We ran r2SCAN meta-GGA on Ca2Zn2CuAl in Cmcm and found that its density is 4.339 g/cm³, its mean distance to the nearest neighbour is 2.832 Å, its lattice constant a is 5.529 Å, its lattice constant b is 9.588 Å, its lattice constant c is 8.705 Å and its mean distance from Zn to its 12 nearest neighbours is 2.971 Å. We ran DFT-LDA on Ir$_2$O$_2$F$_3$ in No. 15 (remark: doubtful: it includes the strain energy of another functional's geometry) and found that its formation energy is -1.41 eV/atom. When the (11$\bar{2}$0) surface plane of Cd$_2$Hg$_2$STe$_3$ in No. 160 (slab thickness = 9.0 Å) is calculated with PET-MAD-S 1.6 (machine-learned potential), the surface energy is 0.19 J/m2. When PtCu$_4$ in No. 139 is calculated with DFT (PBEsol), the formation energy is -0.05 eV/atom. When a sheet of Cu2TeCl6 is calculated with r2SCAN-L, the electron affinity is 4.42 eV. When La$_2$Y$_3$Pd$_2$ in No. 2 is calculated with vdW-DF-cx, the density of states within about 0.4 eV of the Fermi level is 1.144 states/eV per atom. We ran HSE06 hybrid DFT on the (001) surface plane of manganese dioxide (MnO$_2$) in No. 227 (slab thickness = 8.0 Å) (remark: not the ground state) and found that its mean distance to the nearest neighbour is 1.830 Å, its distance between the film's outermost nuclei is 6.202 Å and its shortest distance between two atoms is 1.786 Å. When sulfur-site rhodium (Rh$_{S}$) (site 2 of 3) in titanium trisulfide (TiS$_3$) in No. 11 (on 1 of 24 sublattice sites) is calculated with r2SCAN+D3(BJ), the substitution energy is 1.67 eV.